DFT results

| Crystal | Space group | Case | Method | Remark | Result |
|---|---|---|---|---|---|
| Ta3W2Mo | No. 65 | neutral V(W) (site 3 of 3), 36-atom host supercell | hybrid DFT (HSE06) | - | DOS within ~0.4 eV of EF 0.668 states/eV per atom |
| MgHfRh4Zn2 | No. 123 | neutral Rh(Mg), 32-site supercell, all Δμ = 0 relative to the elemental phases | DFT (r2SCAN) | - | energy of formation 1.9 eV |
| LaMn2GeSi | No. 107 | - | SevenNet-0 (machine-learned potential) | - | wavenumber of the lowest-lying optical phonon at the Brillouin zone centre (negative if imaginary) 105.1 cm-1 |
| Ba2RhIr3Sn4 | No. 115 | neutral V(Sn) (site 3 of 3), 30-site supercell, all Δμ = 0 relative to the elemental phases | DFT-LDA | doubtful: it includes the strain energy of another functional's geometry | energy of formation 3.8 eV |
| Ca3Au4Zn2In2 | No. 164 | - | hybrid DFT (HSE06) | - | DOS within ~0.4 eV of EF 0.384 states/eV per atom |
| CeCoGeH | P4/nmm | (101) surface, 10.4 Å film | DFT (PBEsol) | - | DOS within ~0.2 eV of EF 1.623 states/eV per atom |
| Mg4BiSbP2O12 | No. 38 | - | DFT (PBEsol) | - | electron effective mass 0.81 m₀ |
| LaMo11Ir4 | P1 | middle pair | hybrid DFT (HSE06) | doubtful: it includes the strain energy of another functional's geometry | pair binding energy (negative = bound) -1.730 eV |
| ordered AgTe0.5S0.5 | No. 7 | neutral V(Ag) (next to 3 Ag, 2 S and 1 Te), 32-site supercell, all Δμ = 0 relative to the elemental phases | DFT (r2SCAN) | doubtful: it includes the strain energy of another functional's geometry | energy of formation 0.2 eV |
| TbPtP | No. 187 | - | vdW-DF2 | - | DOS within ~0.2 eV of EF 1.989 states/eV per atom; average Fermi velocity 1.009 10⁵ m/s; spin polarisation of the electronic states near the Fermi level -78.56 %; maximum site-projected spin moment 5.632 μB |
| (001)-oriented LaBi2Sb2 surface | No. 63 | 9.5 Å slab | hybrid DFT (HSE06) | doubtful: it includes the strain energy of another functional's geometry | γ_surf 0.3 J m⁻² |
| Te2As2S | No. 166 | 2D form, thickness of 3 layers | rVV10 | - | electron affinity (EA) 4.4 eV |